Computed values

tetragonal As3Ir4MnY2 (No. 115) | SevenNet-l3i5 (machine-learned potential) (remark: not the ground state; doubtful: it relaxed to a cell whose proportions differ from the given one's by over 8%; without LO-TO splitting) | highest-frequency Γ mode without LO–TO splitting 290 cm-1